Simulation summary

Task: estimate the HISS result for Cl occupying the oxygen site in underdense a-InGaZnO₄ (ρ = 5.24 g cm⁻³) (at an O site originally bonded to Ga at 1.82 Å, Ga at 1.89 Å, Zn at 2.03 Å) (remark: a learned potential made the glass; not checked against measurements; one site in one model).
Answer: transition level below conduction band (+1/-1) -0.10 eV